When Mg on Al's site next to a vacancy of O in rhombohedral LaAlO3 [R-3c] (in its lowest form at each charge) is calculated with hybrid DFT (HSE06) (remark: rough, as the host's stress is far from linear; not checked against measurements), the relaxation volume in charge state +1 with the Fermi level at the valence band maximum is 4.9 Å3, the relaxation volume for q = +1, E<sub>F</sub> at the CBM is 3.4 Å3, the strain derivative of the defect formation energy, dE_f/dε, for biaxial tension in the (001) plane, q = +1, E<sub>F</sub> at the VBM is -88 meV/%, the strain derivative of the defect formation energy for uniaxial stress along [100] (tensile strain positive), charge state +1, E<sub>F</sub> at the VBM, minimum over defect orientations is -26 meV/% and the max. dE_f/dε over orientations (uniaxial stress ∥ [100], tensile ε > 0, q = +1, E<sub>F</sub> = E<sub>VBM</sub>) is -10 meV/%.
We ran r2SCAN molecular dynamics on the recoil ejection of H from the surface of H-terminated Ge(111) (one H per surface Ge atom) (kick along the outward normal to the H atom, which has 1 H-Ge bond to the surface and is outermost, 1.25 nm² cell at 0 K, one trajectory after a recoil of 3.255 eV) and found that its force pulling the H atom back toward the surface at 2.29 fs is 2.66 eV/Å, its force pulling the H atom back toward the surface at 5.38 fs is 2.06 eV/Å, its force pulling the H atom back toward the surface at 10.11 fs is 0.64 eV/Å and its force pulling the H atom back toward the surface at 15.75 fs is 0.30 eV/Å.
When a single Pt adatom at a close-packed step on vicinal W(110) is calculated with r2SCAN+rVV10 (remark: this method missed its lab check on barriers; the slab's magnetism may be an artefact), the activation energy for adatom hopping on the upper terrace is 0.682 eV, the ledge diffusion barrier, hopping at the foot of the step is 0.500 eV and the ES barrier for descent by hopping, E<sub>saddle</sub>(step) − E<sub>saddle</sub>(terrace) is 0.097 eV.
We ran r2SCAN (VASP) on substitutional S on the Ru site at the (111) intrinsic stacking fault in cubic Ru [No. 225] and found that its ΔV<sub>rel</sub> at a site remote from the fault plane is 2.3 Å3.
When the reaction N2H4(g) + CH3* → N2H3* + CH4(g) (exchange with a surface group; the molecule's H atom bonds to the surface group's C atom, and the rest of the molecule stays on the surface) at a surface Ga atom on otherwise unpassivated GaN(10-10) surface (a neighbouring N bears H, 1.32 nm² cell) is calculated with transition-state theory on r2SCAN+rVV10 (remark: not checked against measurements), the log10 of the number of barrier crossings per second per free site from the gas at 1 Torr, 700 °C is 2.4, the log10 of the number of barrier crossings per second per free site from the gas at 1 Torr, 900 °C is 2.3, the log10 of the number of barrier crossings per second per free site from the gas at 1 Torr, 1100 °C is 2.3, the log10 of the surface reaction rate constant in s⁻¹, starting from the adsorbed state, at 700 °C is 3.6, the log10 of the surface reaction rate constant in s⁻¹, starting from the adsorbed state, at 900 °C is 5.3 and the log10 of the surface reaction rate constant in s⁻¹, starting from the adsorbed state, at 1100 °C is 6.5.
We ran RPBE ΔSCF on r2SCAN+rVV10 geometries on a C atom (bonded to 2 H and 2 C; 3.0 Å above the adsorbate-free surface's top heavy atom) of intact adsorbed BuSH on distorted form of the adsorbate-free c-TaN(100) surface (coverage 0.65 per nm²) (remark: its lab check passed, but had no case like this; the thin slab distorts; the surface is metastable, as it has a lower form; the slab is probably too thin, so it may be 0.4 eV off; the hole is probably overscreened in this small cell) and found that its E<sub>B</sub>(C 1s) (E<sub>F</sub> = 0, calibrated to one experimental line) is 286.09 eV.
When Mo(N(CH3)2)4 adsorbed on Si-terminated tetragonal MoSi2(112) is calculated with rev-vdW-DF2 (remark: this method missed its lab check on binding energies; some starts fell apart, so it may be short-lived), the ΔG<sub>ads</sub> (harmonic approximation, 200 °C, 10 Pa) is -1.16 eV, the ΔG<sub>ads</sub> (harmonic approximation, 300 °C, 10 Pa) is -0.77 eV and the ΔG<sub>ads</sub> (harmonic approximation, 400 °C, 10 Pa) is -0.38 eV.
We ran DFT (PBEsol) on the band of the antisymmetric C-H stretch of CH3 bonded to O (2 modes per cell) at the reacting site before the step OMe* + H* → MeOH (earlier: MeOH dissociates at a bond to H) on clean Rh(111) (1.0 nm² cell) (remark: not checked against measurements) and found that its IR band intensity per simulation cell (electric field along the surface normal) is 0.0 km/mol.
We ran ωB97M-V/SMD//B3LYP-D4 on the aqueous cleavage of the Si-O bond of Si(CH3)(OH)2-OSiH3 (a cluster model of a low-k organosilicate) by acid hydrolysis with H3O⁺ (1 further explicit water, etchant at 1 mol/L, associative path) (remark: this method missed its lab check; with so few waters the separated reactants lie too high, so the etchant seems too reactive) and found that its reactant complex (RC) electronic energy relative to infinitely separated reactants is -37.3 kJ/mol, its electronic energy of the first transition structure (Si–O formation accompanied by H transfer) measured from the reactants at infinite separation is 22.3 kJ/mol, its ΔE<sub>elec</sub> of the intermediate (adduct) vs. separated reactants is 16.4 kJ/mol, its electronic energy of TS2 (Si-O bond cleavage and H transfer) relative to the separated reactants is 22.2 kJ/mol and its ΔE<sub>el</sub>(separated reactants → product complex) is -12.2 kJ/mol.
When a C atom (in C6H14N; bonded to 3 H and C; one of 4 alike) of the adsorbed product of the step SiH3* → SiH2* + H* (earlier: SiH3(NiPr2) dissociates at its bond to NiPr2) on wurtzite (B4) ZnO with a bare (10-10) surface (coverage 0.75 per nm²) is calculated with r2SCAN+rVV10 (remark: the product may have lower forms), the d(C–H) is 1.09 angstrom, the carbon–carbon bond length is 1.52 angstrom and the vertical offset Δz from the highest non-H atom of the pre-adsorption surface is 2.8 angstrom.
We ran hybrid DFT (HSE06) on Al on Zn's site next to a vacancy of In in InGaZnO4 [P2/m] (with its cations ordered, on the In site with 6 O neighbours at a mean 2.19 Å, net spin 1 μB at charge -1 and 0 μB at charge -2) (remark: such barriers missed their lab check, and real ones can be far lower) and found that its ΔE<sub>b</sub> for electron capture, q = -1 (classical, from potential energy curves along the configuration coordinate) is 0.05 eV.
We ran HSE06-D3(BJ) on r2SCAN+rVV10 geometries on an antiparallel bilayer of GaSe-type AlSe on SnS2 in AbC CbbC stacking (sites lettered from the bottom, anions in capitals, strained to a common lattice) (remark: not checked against measurements; sensitive to the layer spacing, which this method didn't relax) and found that its energy relative to AbC AccA stacking is 103.26 meV per unit cell.
We ran PBEsol on HSE06 geometries on Hf-site vanadium in tetragonal HfSiO<sub>4</sub> [No. 141] (charge 0, spin 1/2, about D2d symmetry, nucleus: Si with 4 O at 1.63 Å, 2.94 Å from the atom with the most spin, mean of 2 alike) and found that its N↑ − N↓ in the atom's Voronoi cell is 0.000 electrons.
When interstitial Pt in zinc-blende GaAs [F-43m] (charge +1, spin 1/2, about C1 symmetry, nucleus: Pt with 3 As at 2.36 to 2.62 Å and 3 Ga at 2.43 to 2.73 Å, part of the defect, 2.36 Å from the atom with the most spin) is calculated with r2SCAN on HSE06 geometries, the N↑ − N↓ in the atom's Voronoi cell is 0.153 electrons.
We ran binary-encounter-Bethe (BEB) theory on G0W0 levels//ωB97X-D3(BJ) on gaseous Nb(NtBu)H3 (name: (tert-butylimido)trihydridoniobium) (remark: not checked against measurements) and found that its k<sub>ion</sub> (Maxwellian electrons, k<sub>BT</sub> = 2 eV) is 5.2e-16 m³/s, its k<sub>ion</sub> (Maxwellian electrons, k<sub>BT</sub> = 3 eV) is 4.4e-15 m³/s, its k<sub>ion</sub> (Maxwellian electrons, k<sub>BT</sub> = 5 eV) is 2.9e-14 m³/s and its k<sub>ion</sub> (Maxwellian electrons, k<sub>BT</sub> = 10 eV) is 1.5e-13 m³/s.
We ran RPBE//r2SCAN+rVV10 on the etch step (*N)2(*NH)SiF + HF(g) → (*N)(*NH)SiF2 + *NH (HF breaking the Si-N back bond (to *N)) on β-Si<sub>3</sub>N<sub>4</sub>(0001) with surface group densities of 6.0 nm⁻² for OH and 6.0 nm⁻² for NH (1.50 nm² cell) (remark: not checked against measurements; the surface is metastable, as it has a lower form) and found that its initial-state adsorption energy E<sub>ad</sub> (negative for binding) is -0.30 eV.
We ran DFT (r2SCAN) on H transport along the Σ11 (113)/[1-10] symmetric tilt grain boundary in face-centred cubic Ag (remark: this method missed its lab check) and found that its segregation energy relative to the most stable site in bulk Ag (negative = favourable) is -0.08 eV.
We ran RPBE//r2SCAN+rVV10 on the reaction O-Al(iBu)2* → O-AlH(iBu)* + Me2C=CH2 (β-hydride elimination; following O-H* + Al(iBu)3 → O-Al(iBu)2* + isobutane; the grafted Al is bonded to one O and one OH of the surface) on (101)-oriented alpha-cristobalite SiO<sub>2</sub> with a silanol number of 4.9 OH/nm2 (all single silanols) (1.63 nm² cell) (remark: not checked against measurements) and found that its energy of the separated products relative to the initial state is 1.17 eV, its E<sub>rxn</sub> to the separated products, at the best site found is 0.56 eV, its surface reaction energy before desorption of the gaseous product is 1.04 eV and its energy cost of releasing the product molecule from the surface into the gas phase is 0.13 eV.
When the reaction Si-H + H2S → Si-SH + H2 of one molecule with one Si-H bond in hydrogenated amorphous silicon carbide (a-SiC:H, 42 at.% H, Si<sub>40</sub>C<sub>44</sub>H<sub>60</sub> cell) (at one 1.49 Å bond picked as typical, with the attacked Si bonded to 2 H and 2 C, and the leaving H to 1 Si) is calculated with r2SCAN+rVV10 (remark: the glass is a bond-switching model), the zero-point vibrational energy correction for the pre-reactive complex with respect to the separated molecule and glass is 0.08 eV, the zero-point energy correction to the transition-state energy relative to the free gas and the empty glass is -0.02 eV and the ZPVE correction to the reaction energy (free molecule and guest-free glass as reactants, by-product released to the gas phase) is -0.10 eV.
We ran PBEsol ΔSCF on r2SCAN+rVV10 geometries on a surface F atom (bonded to Al of the adsorbate; 1.0 Å below the adsorbate-free surface's top heavy atom) beside reacted AlEt3 (split into C4H10AlF (with F from the slab, on F) and C2H5 (on Si)) on 2×1-reconstructed Si(100) slab with both atoms of every dimer singly F-terminated (coverage 0.85 per nm²) (remark: its lab check passed, but had no case like this; other products may be lower) and found that its F 1s core-level binding energy (CLBE, from the surface's pre-adsorption vacuum level, aligned to one measured peak) is 690.57 eV.
We ran LAK on r2SCAN geometries on an H atom (of a hydroxyl; nearest O at 0.977 and 1.93 Å; its O has Zn at 2.03 Å (which has 5 O), Zn at 2.19 Å (3 O), Zn at 2.19 Å (5 O)) at interstitial H (charge -1; as a hydroxyl; nearest metals Zn at 2.5 Å, Zn at 2.6 Å, Zn at 2.7 Å, Zn at 2.7 Å and Zn at 2.8 Å) in a-In-Zn-O (cation ratio In:Zn = 1:3) (remark: such values missed their lab check, which had only other elements; a learned potential made the glass; it may ionize in a larger cell; metals trap two of the electrons, and in HSE06 such forms are almost never as stable as charge +1; includes a lasting rearrangement of the glass) and found that its ²H NMR quadrupolar coupling parameter C_Q is 0.257 MHz and its EFG tensor asymmetry is 0.05.
We ran r2SCAN+rVV10 on a free-standing HfO<sub>2</sub> slab (parent phase: monoclinic P21/c, orientation: (111), cation layers: 6) (bare, doped with 2 Gd for Hf and 1 O vacancy per 49 Å² cell, dopants in the outermost cation layer) (remark: not checked against measurements; the k-mesh can miss a band edge; 4f levels left out) and found that its IE (dopant-side face) is 6.61 eV, its ionisation energy of the far face is 6.93 eV, its electron affinity of the surface near the dopants is 2.33 eV, its EA (far face) is 2.65 eV and its calculated energy gap (counting any surface states) is 4.28 eV.
When the first intermediate in the aqueous cleavage of the Si-N bond of Si(OH)3-NHSiH3 (a cluster model of silicon nitride) by OH⁻ (1 further explicit water, etchant at 1 mol/L, associative path; at this point: adduct) is calculated with ωB97M-V/SMD//B3LYP-D4, the Wiberg bond order between the central Si and the leaving N is 0.70, the IAO charge on the central Si atom is 1.83 e and the charge of the departing N atom in the intrinsic atomic orbital basis is -1.20 e.
When Zr-site Ag in ordered Hf<sub>0.5</sub>Zr<sub>0.5</sub>O<sub>2</sub> [No. 4] (an ordered alloy) is calculated with DFT (r2SCAN), the QTAIM charge of the Ag atom with the defect in the +1 charge state is 1.22 e, the QTAIM charge of the Ag atom with the defect in the 0 charge state is 1.33 e, the QTAIM charge of the Ag atom with the defect in the -1 charge state is 1.23 e, the QTAIM charge of the Ag atom with the defect in the -2 charge state is 1.03 e and the QTAIM charge of the Ag atom with the defect in the -3 charge state is 0.69 e.